DFT results

melt-quenched amorphous InGaZnO<sub>4</sub> (quench rate 3 K/ps), O atom (neighbours Zn at 2.03 Å (which has 5 O), In at 2.11 Å (5 O), In at 2.19 Å (6 O), Zn at 2.21 Å (5 O)), defect-free, quenched sample 5, 1 eV broadening, energy scale calibrated to ZnO's measured peak; r2SCAN with half a core hole (remark: such values missed their lab check; a learned potential made the glass); O K-edge absorption onset at a cross section of 0.25 Mb: 531.07 eV; E<sub>centroid</sub> (O K-edge XAS, 528–548 eV): 538.48 eV; photon energy of the 1st of 3 absorption maxima at the oxygen K edge: 533.1 eV; O K-edge absorption peak energy (2nd of 3 peaks): 539.9 eV; hν at O K-edge XAS peak 3 of 3: 546.3 eV